First-principles data

barium calcium antimonide (BaCa2Sb2) (No. 164) was studied in r²SCAN+SOC (remark: The undoped crystal's own electrons and holes change the coefficient by 10 μV/K or more up to 10¹⁸ per cm³ at 900 K, and the second set's often at heavier doping and lower temperature too. Those values hang on the gap, and on giving electrons and holes the same relaxation time. r2SCAN usually makes a gap too narrow. HSE06 gives these bands a gap of 1.62 eV), where its Seebeck coefficient α at 600 K without doping equals -679 μV/K.

Within r²SCAN with HSE06 band edges, a C-on-O substitution in magnesium selenate (No. 62) (8d site (0.12, 0.05, 0.33)) is found to have a transition level ε(+4/+2) measured from the VBM of 0.50 eV, a transition level ε(+4/+2) measured down from the CBM of 5.12 eV, a transition level ε(+2/+1) measured from the VBM of 2.51 eV, a transition level ε(+2/+1) measured down from the CBM of 3.12 eV, a transition level ε(+1/0) measured from the VBM of 4.47 eV and a transition level ε(+1/0) measured down from the CBM of 1.16 eV.

gold germanide (AuGe2) (No. 58) was studied in r2SCAN, where its electric field gradient Vzz at Au equals 20.4 ×10²¹ V/m², its asymmetry parameter of the electric field gradient at Au equals 0.56, its magnitude of e²qQ/h at the Au site equals 269 MHz and its highest nuclear quadrupole resonance frequency of gold equals 142 MHz.

rubidium zinc bismuth hydride (Rb2ZnBiH) (No. 11) was studied in r²SCAN+rVV10 shifted to the HSE06 gap, where its α_direct at λ = 589 nm equals 8.1 per μm.

Within r²SCAN+SOC, gallium sesquisulfide (No. 8) is found to have an intrinsic carrier concentration at 900 K of 6.2e+14 cm^-3.

Within r2SCAN, ZrAuZn (P-6m2) is found to have a magnitude of e²qQ/h at the Au site of 347 MHz and a highest nuclear quadrupole resonance frequency of gold of 174 MHz.

Electron carriers in calcium disulfate (No. 2) was studied in HSE06+SOC, where its Seebeck coefficient S at T = 300 K and doping concentration 1e+21 cm⁻³ equals -20 μV/K.

Within r2SCAN, Ir-193 Mossbauer data on Rh-Ir-Pd compound Rh2IrPd (No. 166) is found to have a quadrupole splitting ΔEQ of Ir of 0.69 mm/s, an electric field gradient Vzz at Ir of 4.50 ×10²¹ V/m² and an asymmetry parameter of the electric field gradient at Ir of 0.00.